First-principles data

Compound	Symmetry	Method	Photon-energy span of the hyperbolic band [eV]	CIE 1976 a,b chroma	L*	Redness (a*)	b*	Minimum plasma energy over polarizations [eV]
BaMg4P	Cmmm, No. 65	r2SCAN	0.22	8	86	2	8	0.72